Q: What does r2SCAN give for CsRb2Ir3O6 in Cm?
A: The energy of formation is -0.97 eV/atom.

Q: What does PET-OMat-S (machine-learned potential) give for CaPtPb2O6 in Cmmm (at 7.5 GPa) (remark: without LO-TO splitting)?
A: The top optical phonon is 631 cm-1.

Task: estimate the PBEsol result for ordered Mg0.5Zn0.5Se in P3m1.
Answer: long-wavelength refractive index (mean over directions) 2.445

Task: estimate the PBEsol result for NbCu2Pt in P4/mmm (remark: without LO-TO splitting).
Answer: top optical phonon 213 cm-1